Q: What does r2SCAN+rVV10 give for the P63mc copper(I) iodide (10-10)/P63/mmc molybdenum ditelluride (0001) interface?
A: The interface separation energy is 0.178 J/m², the minimum interfacial distance is 2.58 angstrom and the interface dipole is 0.294 eV.

Q: What does r2SCAN+rVV10 give for the Pnma palladium monogermanide (011)/R-3m diyttrium carbide (10-14) interface, coincidence cell 2?
A: The interface separation energy is 2.24 J/m², the minimum interfacial distance is 1.98 angstrom and the contact potential is 1.76 eV.

Task: estimate the r2SCAN+rVV10 result for the Cmcm Zr3AlN(001)/Fm-3m lanthanum dihydride (111) interface.
Answer: interface separation energy 1.72 J/m², minimum interfacial distance 1.98 angstrom and contact potential 1.37 eV

Q: What does r2SCAN+rVV10 give for P63/mmc MoSe2(0001) on F-43m LiAlSi(110)?
A: The interface separation energy is 0.350 J/m², the minimum interfacial distance is 2.68 angstrom and the interface dipole is 0.455 eV.

Q: What does r2SCAN+rVV10 give for P63/mmc BaAgP(10-10) on F-43m DyNiSb(100)?
A: The interface separation energy is 1.43 J/m², the minimum interfacial distance is 2.31 angstrom and the interface dipole is -0.212 eV.

Task: estimate the r2SCAN+rVV10 result for the P42/mnm CoGa3(001)/R-3m Ti8C5(01-12) interface.
Answer: interface separation energy 3.09 J/m², minimum interfacial distance 1.99 angstrom and contact potential 0.455 eV

Q: What does r2SCAN+rVV10 give for niobium(110) on zirconium nitride (001)?
A: The work of interfacial separation per unit area is 3.17 J/m², the work of adhesion (limited to the metal's work of cohesion) is 3.17 J/m², the contact angle θ is 73.8 deg and the interfacial distance is 2.21 angstrom.

Task: estimate the r2SCAN+rVV10 result for the I41/amd hafnium silicate (100)/F-43m aluminum antimonide (110) interface.
Answer: interface separation energy 1.23 J/m², minimum interfacial distance 1.83 angstrom and interface dipole -0.769 eV